{"formula": "In2CuAsS2", "sg": "I-4m2", "case": "temperature: 300, mass of: S, mass: 75.0", "xc": "Boltzmann equation in the hybrid HSE06, with S's mass set to 75", "κC/(κP + κC) at T = 300 K (phonon BTE, HSE06, mass substitution on one element) [%]": 2.39, "relative contribution of four-phonon processes to the scattering of heat-carrying modes at 300 K, from the HSE06 Boltzmann transport equation with the atomic mass of one element modified [%]": 16.6, "κL-weighted median phonon MFP at 300 K (HSE06 BTE, one element's atomic mass modified) [nm]": 172.7, "lattice thermal conductivity along the a axis at 300 K from the Boltzmann transport equation using HSE06, with the mass of one element altered [W m-1 K-1]": 5.49, "BTE-calculated LTC along the b axis at 300 K using the HSE06 hybrid functional with one element assigned a different mass [W m-1 K-1]": 5.49, "c-axis lattice thermal conductivity κl at T = 300 K from Boltzmann transport with the HSE06 hybrid functional and a modified mass for one element [W m-1 K-1]": 4.79}
{"formula": "PbGe(BO3)2", "sg": "R-3", "case": "temperature: 300, mass of: Pb, mass: 87.6", "xc": "Boltzmann equation in the hybrid HSE06, with Pb's mass set to 87.6", "κC/(κP + κC) at T = 300 K (phonon BTE, HSE06, mass substitution on one element) [%]": 5.17, "relative contribution of four-phonon processes to the scattering of heat-carrying modes at 300 K, from the HSE06 Boltzmann transport equation with the atomic mass of one element modified [%]": 15.1, "κL-weighted median phonon MFP at 300 K (HSE06 BTE, one element's atomic mass modified) [nm]": 22.7, "lattice thermal conductivity along the a axis at 300 K from the Boltzmann transport equation using HSE06, with the mass of one element altered [W m-1 K-1]": 6.78, "BTE-calculated LTC along the b axis at 300 K using the HSE06 hybrid functional with one element assigned a different mass [W m-1 K-1]": 6.78, "c-axis lattice thermal conductivity κl at T = 300 K from Boltzmann transport with the HSE06 hybrid functional and a modified mass for one element [W m-1 K-1]": 3.36}
{"formula": "strontium orthogermanate", "sg": "P-3m1", "case": "temperature: 300, mass of: Sr, mass: 40.1", "xc": "Boltzmann equation in the hybrid HSE06, with Sr's mass set to 40.1", "κC/(κP + κC) at T = 300 K (phonon BTE, HSE06, mass substitution on one element) [%]": 17.17, "relative contribution of four-phonon processes to the scattering of heat-carrying modes at 300 K, from the HSE06 Boltzmann transport equation with the atomic mass of one element modified [%]": 16.9, "κL-weighted median phonon MFP at 300 K (HSE06 BTE, one element's atomic mass modified) [nm]": 5.1, "lattice thermal conductivity along the a axis at 300 K from the Boltzmann transport equation using HSE06, with the mass of one element altered [W m-1 K-1]": 1.57, "BTE-calculated LTC along the b axis at 300 K using the HSE06 hybrid functional with one element assigned a different mass [W m-1 K-1]": 1.57, "c-axis lattice thermal conductivity κl at T = 300 K from Boltzmann transport with the HSE06 hybrid functional and a modified mass for one element [W m-1 K-1]": 3.54}
{"formula": "AgHg2GaTe4", "sg": "I-42m", "case": "temperature: 300, mass of: Hg, mass: 107.9", "xc": "Boltzmann equation in the hybrid HSE06, with Hg's mass set to 107.9", "κC/(κP + κC) at T = 300 K (phonon BTE, HSE06, mass substitution on one element) [%]": 6.62, "relative contribution of four-phonon processes to the scattering of heat-carrying modes at 300 K, from the HSE06 Boltzmann transport equation with the atomic mass of one element modified [%]": 30.5, "κL-weighted median phonon MFP at 300 K (HSE06 BTE, one element's atomic mass modified) [nm]": 66.3, "lattice thermal conductivity along the a axis at 300 K from the Boltzmann transport equation using HSE06, with the mass of one element altered [W m-1 K-1]": 1.49, "BTE-calculated LTC along the b axis at 300 K using the HSE06 hybrid functional with one element assigned a different mass [W m-1 K-1]": 1.49, "c-axis lattice thermal conductivity κl at T = 300 K from Boltzmann transport with the HSE06 hybrid functional and a modified mass for one element [W m-1 K-1]": 1.38}